{"compound": "orthorhombic Cs2Li4PSb", "space_group": "Pmm2", "method": "MACE-MPA-0 (machine-learned potential)", "enthalpy of formation [eV per atom]": -0.53}
{"compound": "Fe2Si", "space_group": "P-3m1", "system": "+2.25% shear strain between [0001] and [11-20]", "method": "LDA (VWN)", "magnetic moment [μB per atom]": 0.66}
{"compound": "NbTi2Ru3", "space_group": "P4/mmm", "method": "OFR2", "atomic volume [Å3/atom]": 14.7}
{"compound": "tetragonal NbNi2Si2", "space_group": "I4/mmm", "method": "DFT-HSE06", "enthalpy of formation [eV per atom]": -0.65}